Calculated properties

- indium iron gallium fluoride (InFeGaF6) (space group C2, no. 5), spin spiral, turn angle 90°: r2SCAN magnetic moment 0.00 μB/atom
- intermetallic FePt2Zn (space group P4/mmm, no. 123), -1.2% biaxial strain parallel to (001): BLYP magnetic moment 0.85 μB/atom